Computed values

crystal, space group, system, method, remark, m_e* [m₀]
Cd3 Pb1 Se1 Te3, "Pmm2, orthorhombic", -0.5% biaxial strain in the (001) plane, HSE06 hybrid DFT, -, 0.27
C18H15ClF3NO, "P1, triclinic", -, r2SCAN+rVV10, -, 1.93
C9 Se1 Sr9 Te2, "P-62m, hexagonal", -, DFT (PBEsol), -, 1.24
Ba1 Ca1 Sr2 Te4, "P2/m, monoclinic", -, optB88-vdW, doubtful, 0.36
cadmium metasilicate, "P21/c, monoclinic", +2% uniaxial strain along [010], PBEsol+D3, -, 0.37
Br2 Cl4 Hf1 Na2, "C2/m, monoclinic", -, r2SCAN meta-GGA, doubtful, 2.36
potassium pentaselenide, "C2/m, monoclinic", -, DFT (PBEsol), -, 0.25
C11H17NO3, P1, -, HSE06+D3, doubtful, 4.11
Al2 Ru1 Ti1, "F-43m, cubic", -, vdW-DF-C09, -, 0.44
Hg2 Mg1 S2 Se4 Zn3, "Cm, monoclinic", -, GLLB-SC, -, 0.12
hexagonal strontium nickelate, -, at 6 GPa, r2SCAN+rVV10, -, 1.24
RbK4AuAs2, R-3m, -, r2SCAN meta-GGA, -, 0.25